First-principles data

compound & theory & shortest bond from adsorbate C to surface Ir [Å] & longest C-C bond length within the adsorbate [Å] \\
\hline
cyclic C(CHCH)CCHCHCH adsorbed on the Ir(211) surface & rev-vdW-DF2 & 1.99 & 1.50 \\